Within r2SCAN+rVV10, the etch step *NiCl + *Cl → NiCl2(g) (the Ni is an adatom, and takes Cl from the terrace) on NiAl(110) with 6.5 Cl per nm² on its terrace (0.92 nm² cell) (remark: not checked against measurements; the open-shell product is less sure) is found to have an overall reaction energy to the desorbed products of 2.73 eV.
The reaction SiH4 → SiH3* + H* (opening one of the surface's Si-O bonds) on amorphous SiO2 after drying, with exposed, strained Si and a free OH coverage of 1.4 per nm² (supercell area of 1.45 nm²) was studied in ωB97M-V//r2SCAN+rVV10 with a CCSD(T) cluster correction (remark: not checked against measurements; one patch of a glass that a learned potential made; the slab has a lower form), where its ΔE_rxn (separated reactants → adsorbed products) equals -1.53 eV.
bromine transfer from adsorbed SiBr2CH3 to the Si-terminated TiSi(210) surface (b < c < a setting) to form adsorbed SiBrCH3 was studied in RPBE//rev-vdW-DF2 (remark: not checked against measurements), where its reaction energy E_rxn, non-interacting separate adsorbates equals -0.11 eV.
CHCOH(ads) → CHCO(ads) + H(ads) on the Co(0001) surface was studied in RPBE//rev-vdW-DF2 (remark: not checked against measurements), where its reaction energy E_rxn, non-interacting separate adsorbates equals -0.18 eV.
hydrogen transfer to the surface (C2H5* → C2H4* + H*) on θ-CuAl2(001) with Al termination and an initial N adatom density of 10.9 nm⁻² (A = 1.46 nm²) was studied in RPBE//rev-vdW-DF2 (remark: not checked against measurements; the surface itself rearranges; may include a further rebuilding of the surface), where its reaction energy E_rxn, non-interacting separate adsorbates equals 1.37 eV.
The reaction Si-N + CH3OH → Si-OCH3 + H-N of one molecule with one Si-N bond in hydrogenated amorphous silicon nitride (SiN:H) with 20% H (modelled as Si44N62H26) (at one 1.79 Å bond picked for a low transition state, with the attacked Si bonded to 1 H and 3 N, and the leaving N to 1 H and 2 Si at angles of 119° and 126° to the bond) was studied in rev-vdW-DF2 on r2SCAN+rVV10 geometries (remark: the same calculation in r2SCAN+rVV10 missed its lab check on reaction energies; the glass is a bond-switching model; includes a lasting rearrangement of the glass), where its energy change on reaction, starting from the free gas and the gas-free glass (negative when favoured) equals -0.56 eV.
Within optB88-vdW//r2SCAN+rVV10, the reaction [CH3O]* + Ru(EtCp)(dmpd) → dmpd* + [CH3O]Ru(EtCp) (Ru(EtCp)(dmpd) = (2,4-dimethylpentadienyl)(ethylcyclopentadienyl)ruthenium) at a full inhibitor layer of trimethoxy(propyl)silane (bound by Si(nPr)(OMe)3 → SiC5H13O2* + CH3O*; 1.7 per nm²), less one molecule per cell, on pristine TiN(100) (supercell area of 1.78 nm²) (remark: not checked against measurements) is found to have a reaction energy including product desorption, relative to the separated reactants of 1.76 eV.
Within HSE06-D3(BJ)//r2SCAN+rVV10, the reaction Ge2H6(g) → GeH3* + GeH3* (dissociative adsorption) at two bonded surface atoms (bare Ge and bare Ge) on otherwise H-covered Si(110) (1.25 nm² cell) (remark: not checked against measurements; other bonds change too; the product isn't quite the equation's) is found to have a ΔE_rxn from the separated reactants to the product of -0.78 eV.
Within RPBE//rev-vdW-DF2, the reaction Ta((CH3)3CN)(CH3NCH2)(N(CH3)2)2* → Ta((CH3)3CN)(N(CH3)2)2* + CH3NCH2* on N-terminated ε-TaN(10-11) (remark: this method puts whole depositions too far uphill) is found to have a reaction energy E_rxn, non-interacting separate adsorbates of -1.80 eV.
The etch step *NbOF + *F → NbOF2(g) (the Nb is an adatom, and takes F from the terrace) on Nb(110) with 3.3 F per nm² on its terrace (1.23 nm² cell) was studied in rev-vdW-DF2//r2SCAN+rVV10 (remark: not checked against measurements; the open-shell product is less sure), where its overall reaction energy to the desorbed products equals 4.41 eV.
Within r2SCAN+rVV10//rev-vdW-DF2, the reaction SiH2Cl2* → SiHCl2* + H* on Si/Ti-terminated Ti5Si3(0001) (remark: not checked against measurements; run without spin, with rev-vdW-DF2's change with spin added; the program warned about an electronic state) is found to have a reaction energy E_rxn, non-interacting separate adsorbates of -1.27 eV.
Within optB88-vdW//r2SCAN+rVV10, the reaction Ta(NMe2)5 → Ta(NMe2)4* + NMe2* (Ta(NMe2)5 = pentakis(dimethylamido)tantalum) at a full inhibitor layer of aniline (bound by aniline → C6H6N* + ½ H2; 2.0 per nm²) on bare W(110) (1.48 nm² cell) (remark: not checked against measurements; a product has no bond to the surface, and might desorb) is found to have a ΔE_rxn (separated reactants → adsorbed products) of -0.78 eV.